Simulation summary

r²SCAN with half a core hole gives an O atom (neighbours Zn at 1.96 Å (which has 4 O), In at 2.05 Å (6 O), In at 2.07 Å (6 O)) in a-InGaZnO4 at a low density of 5.53 g/cm³ (pristine structure from quench run 8, 1 eV line broadening, absolute energy scale set by the measured peak of ZnO) (remark: not checked against measurements; a learned potential made the glass) an absolute height of the 1st of 3 peaks in the oxygen K-edge absorption spectrum of 1.12 Mb, a cross section at the 2nd of 3 maxima in the O K-edge NEXAFS of 0.88 Mb and an O K-edge absorption cross section at the 3rd of 3 peaks of 0.87 Mb.